According to HSE06, tetragonal ZrIn2Ga (space group I4/mmm, No. 139) has a bulk modulus of 93 GPa.